Computed values

Crystal	Space group	Case	experiment	Method	Result
PtSiS3	Pmma	-	-	r²SCAN+rVV10	volumetric mass density 5.15 g/cm3; cohesive energy 4.65 eV/atom
Ti4Ta7Mn	P42/mmc	-	-	r2SCAN	cell volume per atom 17.7 A^3/atom
Ni2HfZrS6	P2/m	-	-	r²SCAN+rVV10	magnetic moment 0.01 μB per atom
Cr3Pt4Ga	P4/mmm	-	-	r2SCAN	formation enthalpy -0.53 eV/atom
Fe8NiPt7	P4/mmm	double counting: fixed, kelvin: 600	-	r²SCAN+DMFT at 600 K with a fixed double counting, paramagnetic	energy gap from paramagnetic DMFT 0.0 eV
MnTiTe2	P21/c	-	-	r²SCAN+rVV10	formation enthalpy -0.63 eV/atom
Y2Fe2O5F2	I41/amd	-	-	r2SCAN	cell volume per atom 11.9 A^3/atom
Zr2VMo5N3	P4/mmm	-	-	r2SCAN	site magnetic moment (max.) 1.36 μB; μ_0M_s 0.00 T; spin polarization ratio at the Fermi energy (absolute value) 0.00 %; energy of the lowest non-ferromagnetic order relative to the ferromagnetic state -36 meV per magnetic atom
Mo2N	P63/mmc	-	Mo2N (phase not stated): formation enthalpy -19.5 kcal/mol (298.15 K, combustion calorimetry)	r2SCAN	formation enthalpy -0.34 eV/atom
La2Zn3P4	P21/m	-	-	r²SCAN+rVV10	volumetric mass density 5.40 g/cm3; energy relative to competing phases 18 meV/atom; cohesive energy 4.05 eV/atom
NiCoIr2O6	Pmn21	-	-	r²SCAN+U	volumetric mass density 9.70 g/cm3; N(EF) 0.334 per eV per atom
Li3SrCuTe3	R3m	-	-	r²SCAN+rVV10	formation enthalpy -1.14 eV/atom
BaHfAg4	Pmma	-	-	PET-MAD, harmonic, on a structure that the potential relaxed and DFT didn't	frequency of the softest zone-centre optic mode with a machine-learning interatomic potential (negative when imaginary) -3 1/cm; ML-potential frequency of the top Gamma-point phonon excluding the LO shift 178 1/cm; lowest cell-doubling zone-boundary phonon frequency (MLIP, imaginary modes shown as negative) -16 1/cm; frequency of the most unstable phonon mode with a machine-learned interatomic potential (negative, or 0 if all modes are stable) -16 1/cm; highest phonon frequency from a machine-learned interatomic potential 178 1/cm
Be2SiON2	P63mc	-	-	r2SCAN	cell volume per atom 7.9 A^3/atom
CaBiFeO4	Pc	-	-	r²SCAN+U	site magnetic moment (max.) 3.84 μB; μ_0M_s 0.00 T; energy of the lowest non-ferromagnetic order relative to the ferromagnetic state -255 meV per magnetic atom
Re3CN	R3m	-	-	r2SCAN	magnetic moment 0.00 μB per atom